{"formula": "orthorhombic Al2GaP3", "sg": "Imm2", "xc": "PBEsol", "computed band gap [eV]": 1.46}
{"formula": "orthorhombic Mn2Cr2CuO8", "sg": "Cmce", "xc": "PBE+U", "volume [Å³ per atom]": 11.5}
{"formula": "monoclinic Mo2WNbS8", "sg": "Cm", "case": "+2.4% [010] uniaxial strain", "xc": "PBE+D3(BJ)", "remark": "doubtful: the average over energy may be far from the value at the Fermi level itself, and can even change the other way", "density of states within about 0.4 eV of the Fermi level [states/eV per atom]": 0.234}
{"formula": "orthorhombic GeTiO2Se", "sg": "Pmm2", "xc": "PBEsol", "energy of formation [eV per atom]": -1.55}